Computed values

crystal & space group & functional & calculated E$_{gap}$ (HOMO-LUMO) [eV] \\
\hline
ordered Cd$_{0.2}$Hg$_{0.8}$Te & I-4, No. 82 & PBEsol+D3 & 0.000 \\